crystal & space group & system & functional & remark & result \\
\hline
HfZrO$_{4}$ & No. 4 & B dopant on a Hf site, an ordered alloy & HSE & a charge may not be stable; the host's gap may be too narrow; not checked against measurements & transition level above valence band (+2/+1) 0.84 eV; transition level below conduction band (+2/+1) 4.91 eV \\
H/Si(111) (initially one H atop each surface Si) with 1.7 × 10¹⁴ cm⁻² of added HCl & - & recoil ejection of SiH2 from the surface, kick along the outward normal to the group SiH2 as a whole, which has 2 Si-Si bonds to the surface and whose Si lies 0.93 Å below the highest atom, 1.15 nm² cell at 0 K, one trajectory after a recoil of 6.658 eV & r²SCAN molecular dynamics & - & kinetic energy of the SiH2 along the normal (at 8.31 fs) 5.87 eV; kinetic energy of the SiH2 along the normal (at 17.41 fs) 4.22 eV; kinetic energy of the SiH2 along the normal (at 27.21 fs) 2.66 eV; kinetic energy of the SiH2 along the normal (at 41.74 fs) 1.23 eV; kinetic energy of the SiH2 along the normal (at 64.78 fs) 0.68 eV \\
Nb(110) with a terrace F coverage of 0.8 nm⁻² & - & etch step *NbF4 + *F → NbF5(g) (the Nb is an adatom, and takes F from the terrace), 1.23 nm² cell & rev-vdW-DF2//r²SCAN+rVV10 & not checked against measurements; a higher saddle may lie on the way; other bonds change too & activation barrier 1.10 eV; reverse barrier (from the adsorbed products) 0.90 eV; overall barrier (largest rise from any state to a later one, desorption included) 3.38 eV \\
gaseous La(SiH3)Cl2 & - & name: dichloro(silyl)lanthanum & ωB97M-V//ωB97X-D3(BJ) & - & La 5d share of the extra electron's orbital in the relaxed anion 54 %; La 6s share of the extra electron's orbital in the relaxed anion 36 %; share of the extra electron's orbital in the relaxed anion that lies outside the free atoms' occupied shells 10 %; root-mean-square radius of the extra electron's orbital in the relaxed anion 2.3 Å \\
intermediate in the aqueous cleavage of the Si-Si bond of Si(GeH3)(SiH3)(OH)-SiH3 (a cluster model of SiGe) by HF & - & 3 further explicit waters, etchant at 1 mol/L, associative path; at this point: adduct & B3LYP-D4/C-PCM & - & Si-Si distance (bond to the leaving group) 2.347 Å; Si-F distance (new bond) 1.787 Å; angle between the new bond and the bond to the leaving group 93 degrees \\
P2O5-SiO2 glass with an atomic ratio Si:P of 8:1 (model composition Si$_{32}$P$_{4}$O$_{74}$) & - & one Cl2 molecule, at one cell's bottleneck, in a ring of 8 Si, 1 P and 9 O atoms, centred 2.17 Å from the nearest atom of the undisturbed glass, closest contact Cl to O 2.72 Å & rev-vdW-DF2 on r²SCAN+rVV10 geometries & not checked against measurements; the glass is a bond-switching model & barrier to permeation (highest point of the easiest path through the glass, relative to the free gas) 1.21 eV; barrier to diffusion (highest point of the easiest path through the glass, relative to the lowest site) 1.56 eV \\
amorphous InGaZnO4 with 6.9 OH per nm² & - & reaction O-TaCl4* + H2O → O-TaCl3(OH)* + HCl (co-reactant's ligand exchange; following O-H* + TaCl5 → O-TaCl4* + HCl; the grafted Ta is bonded to one O and one OH of the surface), 1.16 nm² cell & rev-vdW-DF2//r²SCAN+rVV10 & r2SCAN+rVV10 missed its lab check on barriers; a higher saddle may lie on the way; one patch of a glass that a learned potential made & transition-state energy (relative to the separated reactants) 0.15 eV; reverse barrier (from an intermediate) 0.46 eV \\
the gas-phase dissociation tBu → CMe2 + CH3 & - & parent molecule: tert-butyl radical & ωB97M-V//ωB97X-D3(BJ) & not checked against measurements; a ground state's spin is unsure & bond dissociation energy at 0 K 3.95 eV \\
CNH adsorbate on Ni(111) & - & - & rev-vdW-DF2 & - & shortest bond from adsorbate C to surface Ni 1.92 Å; C-N bond length within the adsorbate 1.24 Å; N-H bond length within the adsorbate 1.02 Å \\
gaseous PH(NMe2) & - & name: (dimethylamido)hydridophosphorus & r²SCAN-D4//ωB97X-D3(BJ) & not checked against measurements & vertical ionization energy 6.90 eV; adiabatic ionization energy 6.81 eV; vertical electron affinity 0.04 eV; adiabatic electron affinity 0.62 eV; anion vertical detachment energy 1.04 eV \\
amorphous In-Ga-Zn-O (In:Ga:Zn = 1:3:6) & - & mean spectrum of 32 random O atoms, defect-free, 1 eV broadening, energy scale calibrated to ZnO's measured peak & r²SCAN with a full core hole & not checked against measurements; a learned potential made the glass & peak cross-section of the O K-edge absorption (the only peak) 1.00 Mb \\
wurtzite GaN with Er on 41.7% of the cation sites & - & stress-free, one quasi-random Ga28Er20N48 cell & HSE06 on r²SCAN+rVV10 geometries & this method missed its lab check; 4f levels left out & computed band gap (counting any defect levels) 3.0 eV \\
zinc-blende InP & No. 216 & Sb dopant on an In site & DD-RSH-CAM & - & emission width at 300 K (hole capture at charge +1) 0.31 eV \\
loss of CO from ScCl$_{3}$(CO) to give ScCl$_{3}$ in the gas phase & - & - & PBE0-D3(BJ)//ωB97X-D3(BJ) & not checked against measurements & bond dissociation energy at 0 K 0.69 eV \\
cyclo[C(C)CHCHC(CC)CHCH] adsorbed on Ru(0001) & - & - & rev-vdW-DF2 & - & net Bader charge on the adsorbate -1.46 e; work function change on adsorption (one adsorbate per 1.02 nm²) -0.71 eV; highest harmonic wavenumber of the adsorbate 3073 cm-1 \\
SiFN(CH$_{3}$)$_{2}$* fragmentation step giving N(CH$_{3}$)$_{2}$* + SiF* on a NiSi(111) slab with an Ni/Si mixed termination & - & - & harmonic transition-state theory on optB88-vdW//rev-vdW-DF2 & the same calculation in rev-vdW-DF2 missed its lab check on barriers; the surface itself rearranges & log10 of the forward rate constant in s⁻¹ (200 °C) 7.7; log10 of the forward rate constant in s⁻¹ (300 °C) 8.7; log10 of the forward rate constant in s⁻¹ (400 °C) 9.4 \\
cyclo[C(CHCH$_{2}$)CHCHCHCH]* → cyclo[C(CHCH)CHCHCHCH]* + H* on Ir(111) & - & - & harmonic transition-state theory on optB88-vdW//rev-vdW-DF2 & the same calculation in rev-vdW-DF2 missed its lab check on barriers & log10 of the forward rate constant in s⁻¹ (200 °C) 5.6; log10 of the forward rate constant in s⁻¹ (300 °C) 7.0; log10 of the forward rate constant in s⁻¹ (400 °C) 7.9; log10 of the backward rate constant in s⁻¹ (300 °C, per site at unit coverages) 7.0 \\
SrPd$_{4}$B & No. 62 & r2SCAN structure, axes b < a < c & r²SCAN + Boltzmann transport with a constant mean free path & this method missed its lab check; the mean Hall coefficient's sign depends on the scattering that is assumed; the bands' parts of the mean Hall coefficient nearly cancel, so unequal scattering could change even its sign; so anisotropic that a polycrystal's value can lie far from the mean & ordinary weak-field Hall coefficient at 295 K (negative if electron-like) (field along a) 8.76 ×10⁻¹⁰ m³/C; ordinary weak-field Hall coefficient at 295 K (negative if electron-like) (field along b) -1.23 ×10⁻¹⁰ m³/C; ordinary weak-field Hall coefficient at 295 K (negative if electron-like) (field along c) -7.41 ×10⁻¹⁰ m³/C; ordinary weak-field Hall coefficient at 295 K (negative if electron-like) (averaged over directions) 0.039 ×10⁻¹⁰ m³/C \\
aqueous-phase Si–C bond cleavage by H2O in Si(OH)$_{3}$-CH$_{2}$SiH$_{3}$ (SiC or SiCO cluster model) & - & 2 further explicit waters, in pure water, an alternative to the lowest path found, associative path & LC-ωPBE-D3(BJ)/SMD//B3LYP-D4 & this method missed its lab check & Gibbs energy barrier at 25 °C (largest rise from the reactants or any minimum reached first) 202.5 kJ/mol \\
intermediate in the aqueous cleavage of the Zr-N bond of ZrF3-NHZr(OH)3 (a cluster model of the oxidised surface of a nitride of Zr) by HF with H3O⁺ & - & 3 further explicit waters, etchant at 1 mol/L, its parts already together, a path on which the metal first binds the new group; at this point: with the bond whole and a new group other than water on the metal & ωB97M-V/SMD//B3LYP-D4 & - & Zr-N Wiberg bond order (bond to the leaving group) 0.42; intrinsic atomic orbital charge on the central Zr 1.90 e; intrinsic atomic orbital charge on the leaving N -0.99 e; Zr-O Wiberg bond order (new bond) 0.34 \\
bare Cu2O(111) & - & Cl atom (bonded to Cu of the surface) of the adsorbed product of the step HfCl4 → HfCl3* + Cl*, coverage 0.81 per nm² & HSE06 ΔSCF on r²SCAN+rVV10 geometries & not checked against measurements; another termination may be more stable; the surface is metastable, as it has a lower form; the product may have lower forms; less sure, as electrons probably drifted into a level that the hole pulls down & core-level Cl 2p3/2 binding-energy shift (relative to Cl bonded to Hf in gaseous HfCl4) -3.83 eV \\
gaseous MnOCl2⁺ & - & quintet, rearranged, cation of: dichlorooxomanganese & ωB97X-D3(BJ) & - & Mn-O distance 1.795 Å; shortest Mn-Cl distance 2.069 Å \\
gas-phase ion-pair formation e⁻ + GaMe2(OMe) → GaMe2⁺ + OCH3⁻ + e⁻ & - & - & ωB97M-V//ωB97X-D3(BJ) & not checked against measurements & thermochemical threshold energy at 0 K 8.44 eV \\
baddeleyite-type HfO$_{2}$ & - & Fe at an interstitial site, charge +3, 3 unpaired electrons, no free-carrier scattering, averaged over directions & r²SCAN + T-matrix and Boltzmann transport & this method missed its lab check on dopants that give free carriers; the defect's scattering is probably a little low; leaves out scattering by the defect's spin or reorientation; the host's anharmonic force constants fit less well than usual & lattice thermal conductivity at 300 K (1e17 defects/cm³) 13.0 W/(m K); lattice thermal conductivity at 300 K (1e18 defects/cm³) 13.0 W/(m K); lattice thermal conductivity at 300 K (1e19 defects/cm³) 12.6 W/(m K); lattice thermal conductivity at 300 K (1e20 defects/cm³) 10.2 W/(m K); lattice thermal conductivity at 300 K (1e21 defects/cm³) 5.25 W/(m K) \\
reactant-side complex (gas-phase protolysis, TiCl$_{4}$ + N$_{2}$H$_{4}$ → Ti(NH$_{2}$NH)Cl$_{3}$ + HCl) & - & singlet & ωB97X-D3(BJ) & - & H-Cl distance (bond that the reaction forms) 2.69 Å; H-Cl Mayer bond order (bond that the reaction forms) 0.00 \\
tetragonal P42/nmc HfO$_{2}$ with Y and P substituting 9.38% and 9.38% of the cations, respectively & - & stress-free, one quasi-random Hf26Y3P3O64 cell & GGA-PBEsol & not checked against measurements; the tetragonal cell is distorted, and is tetragonal only on average & shortest edge of the pseudocubic cell 5.074 Å; middle edge of the pseudocubic cell 5.105 Å; longest edge of the pseudocubic cell 5.159 Å \\
GaSb & No. 216 & Si replacing Ga at the coherent twin interface with (111) twin plane, a rotation twin, charge +1 & PBEsol on r²SCAN geometries & not checked against measurements & segregation energy (on the site nearest the fault plane, negative if bound, from the side of the polar fault on which the guest's energy is lower) -0.012 eV; segregation energy (on the lowest site near the fault, negative if bound, from the side of the polar fault on which the guest's energy is lower) -0.012 eV \\
Si$_{40}$C$_{44}$H$_{60}$ model of a-SiC:H at 42 at% H & - & reaction Si-CH3 + NH3 → Si-NH2 + CH4 of one molecule with one Si-CH3 bond, at one 1.89 Å bond picked as typical, with the attacked Si bonded to 4 C, and the leaving C to 3 H and 1 Si at angles of 111°, 111° and 112° to the bond & r²SCAN on r²SCAN+rVV10 geometries & the same calculation in r2SCAN+rVV10 missed its lab check on reaction energies; the glass is a bond-switching model & reaction energy (from the free gas and the empty glass, with the by-product removed to the gas, negative if favourable) -0.79 eV \\
Cl-transfer step from adsorbed MoOCl$_{2}$ to the Mo(110) surface, MoOCl$_{2}$* → MoOCl* + Cl* & - & - & optB88-vdW//rev-vdW-DF2 & this method puts whole depositions too far uphill & reaction energy (each species adsorbed separately) -0.66 eV \\
gas-phase dissociative ionization e⁻ + Ge(CH2tBu)Cl3 → GeCl3 + CH2tBu⁺ (rearranged) + 2 e⁻ & - & - & r²SCAN-D4//ωB97X-D3(BJ) & not checked against measurements & thermochemical threshold energy at 0 K 9.43 eV \\
activated complex in the gas-phase reaction between MoOCl$_{4}$ and HOSiH$_{2}$OSiH$_{2}$OH yielding MoO(OSiH$_{2}$OSiH$_{2}$OH)Cl$_{3}$ and HCl & - & singlet path; path: proton relay through the neighboring OH; second reactant: a molecular model of a pair of neighbouring silanols; surface modeled: silica & ωB97X-D3(BJ) & - & Mo-Cl distance (breaking bond) 2.62 Å; Mo-Cl Mayer bond order (breaking bond) 0.66; H-O distance (shorter breaking bond) 1.04 Å; H-O Mayer bond order (shorter breaking bond) 0.73; H-O distance (longer breaking bond) 1.36 Å; H-O Mayer bond order (longer breaking bond) 0.27 \\
dissociation of SiH$_{2}$I$_{2}$* into SiH$_{2}$I* and I* on the Si-terminated CoSi$_{2}$(111) surface precovered with 16.1 Si atoms/nm² & - & 1.12 nm² cell & RPBE//rev-vdW-DF2 & - & reverse activation barrier from the separately adsorbed products 1.47 eV; energy of the transition state relative to the gas-phase reactant 0.77 eV; energy of the transition state less that on the clean surface, both relative to the gas -0.04 eV \\